DFT results

Cu, (111) thin film, ca. 8 Å thick by DFT (PBEsol) => work function 4.91 eV
Hf$_{3}$As$_{2}$S$_{3}$(10-10) surface (P-62m, #189), slab thickness = 12.3 Å by r2SCAN meta-GGA => work function 4.41 eV